Task: estimate the HISS result for α″-Fe8N.
Answer: largest spin moment on one atom 3.142 μB
In experiments on it, the ordered moment is 2.8 μB (α'', powder, for Fe, 298 K, average over Fe sites, approximate, neutron diffraction).

Task: estimate the DFT (r2SCAN) result for the point defect P_C in CClO2Pb in No. 12 (sublattice concentration 1/8) (remark: doubtful: the cell's symmetry or starting geometry may have kept it from a lower structure).
Answer: largest spin moment on one atom 0.088 μB